| compound | space group | method | result |
|---|---|---|---|
| Rb3Sb2Br9 | P21/c | r2SCAN+rVV10 | hole mass (at 4° from the normal to the ab plane) 0.68 m_e; hole mass (along b) 1.8 m_e; hole mass (at 4° from a) 2.2 m_e |
| SrZnPoO5 | C2/c | DFT-r2SCAN | hole mass (along b) 1.7 m_e; hole mass (at 10° from the normal to the bc plane) 3.1 m_e; hole mass (at 10° from c) 5.2 m_e |
| InIrSe3 | R-3 | r2SCAN+rVV10 | hole mass (in the ab plane) 0.79 m_e; hole mass (along c) 3.0 m_e |
| Na4Ru(NO2)6·H2O | C2/c | DFT-r2SCAN | hole mass (at 13° from the normal to the ab plane) 22 m_e; hole mass (at 13° from a) 48 m_e |
| Cs2NiVS4 | C2/c | r2SCAN+rVV10 | hole mass (along b) 4.5 m_e; hole mass (at 13° from the normal to the bc plane) 30 m_e |
| C7H11N3O | P21/m | r2SCAN+rVV10 | hole mass (along b) 4.2 m_e |
| Y2BeAlBO7 | P21 | DFT-r2SCAN | hole mass (at 2° from the normal to the bc plane) 3.0 m_e; hole mass (along b) 7.9 m_e; hole mass (at 2° from c) 10 m_e |
| Rb3InO3 | C2/m | DFT-r2SCAN | hole mass (at 14° from the normal to the bc plane) 11 m_e; hole mass (at 14° from c) 20 m_e |
| Li2HoSbS4 | P2/m | DFT-r2SCAN | hole mass (at 13° from c) 0.18 m_e; hole mass (at 13° from the normal to the bc plane) 0.71 m_e; hole mass (along b) 0.99 m_e |
| Ba2Sr(BO3)2 | C2/m | DFT-r2SCAN | hole mass (along b) 1.5 m_e; hole mass (along a) 2.6 m_e |
| Rb4Cu2BiSb | Amm2 | r2SCAN+rVV10 | hole mass (along c) 0.77 m_e; hole mass (along a) 1.0 m_e; hole mass (along b) 11 m_e |
| Ca3B2N4 | Immm | DFT-r2SCAN | hole mass (along b) 0.52 m_e; hole mass (along c) 2.1 m_e; hole mass (along a) 2.9 m_e |
| CaTi2O5 | Cmcm | DFT-r2SCAN | hole mass (along a) 0.91 m_e; hole mass (along c) 3.0 m_e; hole mass (along b) 17 m_e |
| RbNaIrBr6 | P312 | r2SCAN+rVV10 | hole mass (in the ab plane) 5.3 m_e; hole mass (along c) 5.4 m_e |
| C16H11ClO2 | P-1 | r2SCAN+rVV10 | hole mass (at 3° from [1−10]) 1.7 m_e; hole mass (at 12° from c) 18 m_e; hole mass (at 23° from [110]) 25 m_e |
| FrF2 | I4/mmm | DFT-r2SCAN | hole mass (in the ab plane) 20 m_e; hole mass (along c) 7.7 m_e |